Relaxed structures from a DFT study of the aqueous cleavage of the Hf-O bond of Hf(OH)F2-OHf(OH)3 (a cluster model of HfO2) by HF; 3 further explicit waters

They can include metastable forms and fragments. Learned potentials proposed many of the starting structures.

The reactants' complex (3 F, 11 H, 2 Hf and 8 O atoms, singlet), relaxed in B3LYP-D4 in a continuum of water:
24
pbc="F F F"
O 2.699 -0.865 -2.332
Hf 1.165 -0.197 -1.318
O 2.186 0.526 0.291
O 0.267 -1.984 -0.942
O -0.598 0.701 -0.382
Hf -1.601 0.529 1.521
O -2.136 -0.062 3.335
F -3.386 0.492 0.644
F -1.674 2.495 1.811
F -1.439 2.285 -2.582
O 0.515 0.564 2.249
O 0.53 1.029 -2.89
O -1.315 -1.642 1.059
H 3.413 -1.11 -2.926
H 3.116 0.299 0.437
H 0.725 -2.824 -1.09
H -2.004 -0.739 4.009
H -1.074 1.323 -0.968
H 0.772 -0.013 2.984
H 1.258 0.542 1.555
H 0.997 1.07 -3.736
H -0.542 1.75 -2.806
H -1.183 -2.275 1.781
H -0.693 -1.892 0.295

The products' complex (3 F, 11 H, 2 Hf and 8 O atoms, singlet), relaxed in B3LYP-D4 in a continuum of water:
24
pbc="F F F"
O 1.284 1.86 -2.827
Hf 0.803 0.158 -1.991
O 0.209 -1.753 -0.952
O -1.182 0.578 -1.696
O 2.014 0.369 -0.346
Hf -1.151 -0.059 2.487
O -1.358 -1.549 1.068
F -0.973 1.701 3.45
F -3.078 -0.174 2.953
F -0.543 -1.144 4.036
O 1.008 -0.033 1.965
O 1.415 -1.108 -3.427
O -1.421 1.317 0.77
H 1.552 2.709 -3.188
H -0.404 -1.696 -0.132
H -1.847 -0.106 -1.863
H -2.218 -1.913 0.814
H 2.622 1.123 -0.323
H 1.658 -0.526 2.488
H 1.415 0.135 1.036
H 1.931 -0.783 -4.179
H 0.887 -2.419 -0.764
H -1.361 1.04 -0.209
H -1.263 2.271 0.829

An intermediate (3 F, 11 H, 2 Hf and 8 O atoms, singlet), relaxed in B3LYP-D4 in a continuum of water:
24
pbc="F F F"
O -1.544 -2.89 0.613
Hf -1.19 -1.018 -0.019
O -1.138 -0.108 1.81
O -3.041 -0.533 -0.588
O -0.217 0.789 -0.787
Hf 1.391 2.096 -0.162
O 2.442 0.356 0.259
F 2.055 2.304 -2.025
F 2.813 3.224 0.678
F 0.171 3.694 -0.325
O 0.492 1.868 1.894
O -0.987 -1.763 -2.207
O 0.957 -1.677 -0.073
H -0.923 -3.577 0.889
H -1.283 -0.599 2.632
H -3.57 -0.799 -1.351
H -0.087 -1.893 -2.55
H 0.061 2.643 2.287
H 1.211 -2.429 0.482
H 3.102 0.282 0.962
H -0.699 1.131 -1.557
H -1.471 -1.278 -2.895
H 1.633 -0.916 0.087
H -0.177 1.096 1.948

An intermediate (3 F, 11 H, 2 Hf and 8 O atoms, singlet), relaxed in B3LYP-D4 in a continuum of water:
24
pbc="F F F"
O -1.718 0.146 1.177
Hf -0.537 0.951 -0.312
O -1.954 1.681 -1.553
O 1.176 0.993 0.865
O -0.133 -0.803 -1.141
Hf 0.513 -2.594 -0.55
O -0.995 -2.334 1.105
F 1.954 -2.861 -1.906
F -0.79 -3.746 -1.529
F 1.136 -4.099 0.668
O 1.982 -1.436 0.707
O -0.75 3.096 0.635
O 0.885 2.064 -1.783
H -2.671 0.308 1.212
H -2.139 2.587 -1.832
H 1.793 1.724 0.996
H -1.35 -1.387 1.227
H 2.294 -1.793 1.553
H 1.821 1.807 -1.78
H -0.859 -2.724 1.981
H -1.62 3.526 0.599
H -0.415 3.239 1.535
H 0.616 2.101 -2.715
H 1.76 -0.446 0.84
